First-principles data

* lead tin sulfide Pb5SnS6 (C2/m): r2SCAN meta-GGA avg. distance from S to its 6 NNs 2.975 Å